crystal  system  theory  remark  result
V_S–2H complex near the a-Al₂O₃/monolayer MoS₂ interface  1.5 Å into the monolayer MoS2 from interface 1  HSE06+D3(BJ)  one site in one model; this method missed its lab check  isotropic hyperfine coupling constant A_iso of the 95Mo nucleus with the most spin density, charge state -1 58.7 MHz
molybdenum on the silicon site near the a-SiO₂/1L-MoS₂ interface  6.9 Å into the amorphous SiO2 from interface 2, at a site bonded to 4 O  HSE06+D3(BJ)  one site in one model; this method missed its lab check  isotropic hyperfine coupling constant A_iso of the 95Mo nucleus with the most spin density, charge state +1 -104.0 MHz